DFT results

DD-RSH-CAM run on bromellite (BeO), sulfur substitutional on oxygen finished: closest sulfur–beryllium distance, charge state -2 = 1.92 Å, Δr(S) from the lattice site, q = -2 = 0.11 Å